Calculated properties

## a-Y₂O₃, reaction Y-O + HBr → Y-Br + H-O of one molecule with one Y-O bond, one representative 2.2 Å bond, the attacked yttrium having 6 O neighbours and the leaving O having 4 Y neighbours at 104°, 106° and 134° from the bond, before exposure to the molecule
r²SCAN+rVV10 results
remark: a learned potential made the glass
Bader charge of the attacked Y: 2.21 e
Bader charge of the leaving O: -1.44 e